First-principles data

Crystal & Case & Theory & Calculated lowest direct bandgap [eV] \\
\hline
AsGeSe & 2D sheet, ε$_{biax}$ = +1% in plane & LDA & 1.746 \\